First-principles data

B2GP-PLYP-D3(BJ)//ωB97X-D3(BJ) predicts that the gas-phase dissociative electron attachment e⁻ + SiMe3(OAc) → SiMe3⁻ + OAc (remark: not checked against measurements) has a thermochemical threshold energy at 0 K of 4.47 eV.
detailed balance with unit sticking on optB88-vdW//rev-vdW-DF2 gives the CH₃CH₂CH₃–TiSi₂(131) adsorption system (Strukturbericht C54 substrate, Si/Ti termination, Miller indices in the a < b < c setting) (remark: the same calculation in rev-vdW-DF2 missed its lab check on binding energies) a log10 of the desorption rate constant in s⁻¹ (200 °C) of 8.5, a log10 of the desorption rate constant in s⁻¹ (300 °C) of 9.7 and a log10 of the desorption rate constant in s⁻¹ (400 °C) of 10.5.
r²SCAN+rVV10 gives the band of the bend of SiH bonded to two Ge and Si (2 modes per cell) at the reacting site after the step SiH4(g) → SiH3* + H* (at the two atoms of one dimer (bare Si and bare Si)) on clean Si0.25Ge0.75(001)-2×1 (2.5 nm² per periodic cell) (remark: not checked against measurements; this method's intensities are noisy on Si and Ge, and weak ones by twofold or more; the product may have lower forms) an infrared intensity (per cell, field normal to the surface) of 0.1 km/mol.
r²SCAN+rVV10 gives a free-standing (101) slab of tetragonal (P42/nmc) HfO₂ with 6 cation layers (indexed on a 3.6 × 3.6 × 5.2 Å cell, bare, doped with 1 Zr for Hf per 45 Å² cell, dopants in the second cation layer) (remark: this method missed its lab check; the doped film is only metastable; the doped film is only metastable with the dopants in the middle) a segregation energy from the film's middle (negative if favorable) of 0.008 eV per Zr.
hybrid DFT (HSE06) predicts that a niobium substitutional in diamond cubic silicon (Fd-3m) (charge -1, spin 1, about Td symmetry, nucleus: Si with 4 Si at 2.34 to 2.36 Å, 3.89 Å from the atom with the most spin, mean of 12 alike) (remark: the isotropic part lacks core polarization) has a principal ²⁹Si hyperfine value (smallest in size) of -21.0 MHz, a principal ²⁹Si hyperfine value (middle in size) of -21.0 MHz and a principal ²⁹Si hyperfine value (largest in size) of -23.1 MHz.
rev-vdW-DF2 predicts that Sb adatom on free-standing monolayer GaS (remark: such values missed their lab check) has a transition level above valence band (0/-1) of 2.33 eV, a transition level below conduction band (0/-1) of 0.10 eV and a transition level relative to the vacuum level (0/-1) of -4.12 eV.
CCSD(T)//ωB97X-D3(BJ) predicts that the gas-phase ion-pair formation e⁻ + SiH2(NMe2) → SiH2⁻ + NMe2⁺ + e⁻ (remark: not checked against measurements; a ground state's spin is unsure; the ion is taken intact, though it has a lower isomer) has a thermochemical threshold energy at 0 K of 10.85 eV.
r²SCAN+rVV10 gives SnCl4 adsorbed on dried amorphous SiO2, with strained, exposed Si and 1.4 free OH per nm² (1.45 nm² cell) (remark: one patch of a glass that a learned potential made; the slab has a lower form) a shortest distance from the molecule's Sn to the surface's O of 2.38 Å, a shortest distance from the molecule's Cl to the surface's H of 2.36 Å, an elongation of the molecule's most stretched Sn-Cl bond on adsorption of 3 % and a net Bader charge of the adsorbed molecule of -0.01 e.
HSE06 ΔSCF on r²SCAN geometries predicts that Ti on Ga's site in InGaZnO4 (P2/m) (Ga and Zn ordered in rows, charge +1, atom: O with 1 Ti at 1.81 Å and 2 Zn at 2.00 Å, 1.8 Å from the defect) (remark: such values missed their lab check) has a core-level O 1s binding-energy shift (relative to the same site in the perfect crystal) of 0.48 eV and a core-level O 1s binding-energy shift (relative to the mean over O's sites in the perfect crystal) of 0.55 eV.
scalar-relativistic r²SCAN gives a two-atom system of uncharged B and Al in free space (energetically most favorable electronic state identified) an energy of the next electron configuration found above the lowest (1.3 Å apart) of 0.12 eV, an energy of the next electron configuration found above the lowest (1.4 Å apart) of 0.56 eV, an energy of the next electron configuration found above the lowest (1.5 Å apart) of 0.52 eV, an energy of the next electron configuration found above the lowest (1.6 Å apart) of 0.53 eV and an energy of the next electron configuration found above the lowest (1.8 Å apart) of 0.64 eV.
a collision-limit estimate on CCSD(T)//PBE0-D3(BJ) gives the gas-phase reaction SeMe(CF3) → SeMe + CF3 (remark: not checked against measurements) a log10 of an upper bound on the high-pressure rate constant in s⁻¹ (200 °C) of -11.4, a log10 of an upper bound on the high-pressure rate constant in s⁻¹ (300 °C) of -6.2 and a log10 of an upper bound on the high-pressure rate constant in s⁻¹ (400 °C) of -2.6.
r²SCAN+rVV10 with PBEsol's Born charges and ε∞ gives rutile TiO₂–ZrO₂ with (110) superlattice ordering (1 and 1 cation planes in turn, stress-free, space group Pc, the ideal rutile cell's axes a ≤ b, single domain at 0 K and fixed strain) (remark: this method missed its lab check; the cell is polar, so this may be a frozen ferroelectric's response; undoped rutile TiO2 comes out much too soft) a mean static permittivity of 60.9, a static permittivity normal to the layers of 52.1, a static permittivity along a of 42.1, a static permittivity along b of 42.1 and a static permittivity along c of 98.3.